First-principles data

Y2GeO5 [No. 62]; r2SCAN; formation enthalpy: -3.17 eV/atom
Cu3Zn [No. 139]; r2SCAN; V/N: 11.9 Å3/atom
Ti5NbTe2 [No. 115], (110) face; r2SCAN+rVV10; specific surface energy: 1.54 J/m²
Tl2CdTaS2 [R3m]; r2SCAN+rVV10; density: 9.16 g/cm3; E_hull (compound itself excluded from the hull): 52 meV atom⁻¹; cohesive energy (E_coh): 4.05 eV/atom; density of states at the Fermi level: 0.30 per eV per atom